r2SCAN on HSE06 geometries predicts that C on N's site next to a vacancy of Al in wurtzite AlN in P63mc (charge -1, spin 1/2, about Cs symmetry) (remark: this charge is never the stable one) has a total net spin on aluminum atoms of 0.00 electrons, a total net spin on carbon atoms of -0.01 electrons and a total net spin on nitrogen atoms of 1.01 electrons.
r2SCAN + T-matrix and Boltzmann transport predicts that Cd on a lattice site in Ge (defects of charge -2 at 1 × 10²⁰ cm⁻³, no scattering by free electrons or holes) (remark: this method missed its lab check on dopants that give free carriers) has an average phonon-defect scattering rate at 0.5 THz due to the mass difference only of 0.0034 ns⁻¹, an average phonon-defect scattering rate at 1 THz due to the mass difference only of 0.066 ns⁻¹, an average phonon-defect scattering rate at 1.5 THz due to the mass difference only of 0.56 ns⁻¹, an average phonon-defect scattering rate at 2 THz due to the mass difference only of 5.7 ns⁻¹, an average phonon-defect scattering rate at 3 THz due to the mass difference only of 6.5 ns⁻¹ and an average phonon-defect scattering rate at 4 THz due to the mass difference only of 2.3 ns⁻¹.
r2SCAN with half a core hole gives an O atom (of a hydroxyl; neighbours Zn at 2.11 Å (which has 4 O), In at 2.24 Å (5 O), Zn at 2.25 Å (4 O); H at 0.975 Å; 0.98 Å from the defect) at interstitial H (charge +1; as a hydroxyl; nearest metals Zn at 2.4 Å, Zn at 2.4 Å, Ga at 2.7 Å, In at 2.9 Å and Zn at 3.4 Å) in amorphous InGaZnO4 with a low mass density of 4.75 g cm⁻³ (1 eV line broadening, absolute energy scale set by the measured peak of ZnO) (remark: not checked against measurements; a learned potential made the glass) an O K-edge absorption cross section at the 1st of 3 peaks of 1.16 Mb, an O K-edge XAS peak cross-section (peak 2 of 3) of 1.02 Mb and a peak absorption cross section σ_peak at the oxygen K edge (3rd peak out of 3) of 1.09 Mb.
rev-vdW-DF2//r2SCAN+rVV10 gives the reaction C11H19O2* + H* → Hthd at a full inhibitor layer of 2,2,6,6-tetramethyl-3,5-heptanedione (enol) (bound by Hthd + OH* → C11H19O2* + H2O; 1.8 per nm²) on amorphous Al2O3 with 7.2 OH/nm² (lateral cell area: 1.11 nm²) (remark: r2SCAN+rVV10 missed its lab check on layers' densities and losses; crowded by its periodic images; one patch of a glass that a learned potential made; the slab has a lower form) a kinetic barrier of 1.33 eV.